DFT results

crystal & system & method & Mo 4d contribution to the orbital occupied by the extra electron in the rearranged anion [%] & N 2p contribution to the orbital occupied by the extra electron in the rearranged anion [%] & Cl 3p contribution to the orbital occupied by the extra electron in the rearranged anion [%] & C 2p contribution to the orbital occupied by the extra electron in the rearranged anion [%] & excess-electron orbital RMS radius, rearranged anion [Å] \\
\hline
gaseous MoCl(NCMe) & name: (acetonitrile)chloromolybdenum & ωB97M-V//ωB97X-D3(BJ) & 77 & 8 & 8 & 4 & 1.5 \\